Simulation summary

optB88-vdW predicts that cubic magnesium germanide (-1% biaxial strain in the (111) plane) has a volume of 22 Å³ per atom. DFT-r2SCAN predicts that Al₆CuIr (space group P6̄m2) has a volume of 15 Å³ per atom. SevenNet-0 (machine-learned potential) predicts that CdS₂Te₂Zn₃ (space group R3m) has an elastic constant C44 of 6.02 GPa, a Poisson's ratio (Hill average) of 0.406, a longitudinal speed of sound in a polycrystal of 3.369 km/s, a transverse speed of sound in a polycrystal of 1.343 km/s and an elastic Debye temperature of 152.8 K. DFT-r2SCAN gives Co2AgS4 (space group Fd-3m) (at 5 GPa) a density of states within about 0.4 eV of the Fermi level of 0.453 states/eV per atom. DFT-PBEsol gives CrLaRuSi₂ (space group I4̄m2) a formation energy of -0.6 eV per atom. mBEEF gives Ge₂MnTe₄ (space group R3̄m) a magnetic moment of 0.5 μB per atom. AM05 predicts that AlPTe2Se2 (space group P1) has an electron effective mass of 0.65 electron masses. DFT-PBEsol predicts that Ni9AuSn2 (space group P4/mmm) (remark: without LO-TO splitting) has a highest zone-center phonon of 259 cm⁻¹. DFT-r2SCAN predicts that AlCdCu₄ (space group C2/m) has a calculated band gap of 0.0 eV. WC gives PbSnTeSe (space group Pmm2) a calculated band gap of 0.0 eV. r²SCAN+D3(BJ) gives GeO₃Sn (space group P2₁/m) (remark: doubtful: it relaxed to a cell whose proportions differ from the given one's by over 8%) a volume of 14 Å³ per atom. DFT-HSE06 gives AlPd₃ (space group Pm3̄m) a density of states within about 0.2 eV of the Fermi level of 0.444 states/eV per atom and a mean Fermi velocity of 5.786 10⁵ m/s. DFT-PBEsol gives Al₃AsP₂ (space group P3m1) a bulk modulus of 82 GPa. WC gives CoIrScSi (space group F4̄3m) a density of states within about 0.2 eV of the Fermi level of 0.324 states/eV per atom, a mean Fermi velocity of 4.250 10⁵ m/s, a spin polarisation near the Fermi level of 87.05 % and a largest spin moment on one atom of 0.964 μB. MVS gives CoSc (space group Cmcm) (on the lattice of YCo) a calculated band gap of 0.0 eV. In the lab, unstrained CoSc (CsCl type, Pm-3m) shows a band gap of 0 eV (a metal, no gap). GLLB-SC gives iron disilicide (FeSi₂) (space group Cmce) (-3% biaxial strain in the (010) plane) a calculated smallest direct gap of 1.423 eV. Measurements on unstrained FeSi2 (β, Cmce) find a smallest direct gap of 0.84 eV (298 K, optical measurements). DFT-r2SCAN gives iron carbide (Fe₃C) (space group R3̄c) a formation energy of 0.1 eV per atom. Experimentally, Fe3C (orthorhombic, Pnma) has a formation enthalpy of 5.98 kcal/mol (298 K). DFT-r2SCAN gives LuNOV (space group P4/mmm) a formation energy of -2.2 eV per atom. DFT-r2SCAN predicts that CoNi₂Ta (space group Amm2) (+1.5% biaxial strain in the (001) plane) has a density of states within about 0.2 eV of the Fermi level of 0.403 states/eV per atom, an energy relative to the unstrained cell of 7.188 meV/atom and a mean in-plane stress, positive in tension of 6.387 GPa. r²SCAN+D3(BJ) predicts that C₂₅H₂₃NO (space group C2) has a hole mass (harmonic mean over directions) of 4.011 m_e. evGW0@r²SCAN predicts that Cu2MnSiS3Se (space group Cm) (on the lattice of Cu2CdSiS3Se) has a calculated band gap of 2.0 eV. B3LYP predicts that Zn2SiO4 (space group I4/mmm) has a calculated band gap of 3.6 eV. Measurements on Zn2SiO4 (willemite, R-3) find a band gap of 5.4 eV. PBEsol+DMFT predicts that H₆RhY (space group R3̄m) (-3% uniaxial strain along [0001]) has a largest lasting moment of a d shell in the paramagnet of 0.000 μB and a largest instantaneous moment of a d shell of 1.123 μB. SevenNet-l3i5 (machine-learned potential) gives Al₆CuRu₂ (space group C2/m) (+1.2% uniaxial strain along [100]) (remark: doubtful: it relaxed to a cell whose proportions differ from the given one's by over 8%) an energy relative to the unstrained cell of 0.704 meV/atom and a uniaxial stress, positive in tension of 1.322 GPa. DFT-PBEsol predicts that Ag2CdSnTe4 (space group I-42m) (-1% uniaxial strain along [001]) has a volume of 33 Å³ per atom. TASK predicts that BaCu2SiTe4 (space group I222) has a hole mass (harmonic mean over directions) of 0.491 m_e. rVV10 gives Nb₂NiSe₆ (space group C2/m) a volume of 22 Å³ per atom. MACE-MPA-0 (machine-learned potential) gives BeCdHgS3 (space group P3m1) an elastic constant C44 of 14.70 GPa, a Poisson's ratio (Hill average) of 0.363, a longitudinal speed of sound in a polycrystal of 3.949 km/s, a transverse speed of sound in a polycrystal of 1.832 km/s and an elastic Debye temperature of 218.2 K. DFT-PBEsol gives Co₃Se₂ (space group Cmcm) a density of 8.751 g/cm³, a mean distance to the nearest neighbour of 2.347 Å, a lattice constant a of 3.326 Å, a lattice constant b of 11.18 Å, a lattice constant c of 6.830 Å and a mean distance from the Co site to its first shell of neighbours of 2.498 Å. TASK gives Co₅Nb₄Ni₃ (space group Pm) a calculated band gap of 0.0 eV. PBEsol+DMFT predicts that BeCuSe₂ (space group I4̄2d) has a largest lasting moment of a d shell in the paramagnet of 0.035 μB, a largest instantaneous moment of a d shell of 0.453 μB and a mass enhancement of the quasiparticles of 1.018. HSEsol gives Pt3SeS3Te2 (space group P3m1) a density of states within about 0.2 eV of the Fermi level of 0.125 states/eV per atom.